Simulation summary

- Ag2WSe4 (space group I-42m), freestanding sheet, 1L: DFT-HSE06 E_vac − E_CBM 3.7 eV
- InGaSe3 (space group P21/m), sheet, 4 layers: HSE12 E_vac − E_CBM 4.7 eV